First-principles data

According to DFT (r2SCAN), dilute-limit Zr incorporation in body-centered tetragonal In has an E$_{sol}$(Zr_In) of -0.48 eV, an In-site substitutional solution enthalpy of Zr at solute saturation of 1.06 eV and a ΔV per Zr-for-In substitution of -16.6 Å^3.